Simulation summary

When Pd2Ni2GeSi3 (space group Pm, monoclinic) is calculated with DFT (LDA), the average DOS within approximately ±0.2 eV of the Fermi level is 0.247 states/eV per atom.